compound; space group; functional; mean atomic volume [Å³ per atom]
Mn3RhIr4; Cmmm; DFT-r2SCAN; 13.7
LiNbO3-type FeGaO3; R3c; r2SCAN+rVV10; 9.8
B2Na2O9V2; P-3; DFT-r2SCAN; 12.3
BrClSr; P3m1; r2SCAN+rVV10; 33.8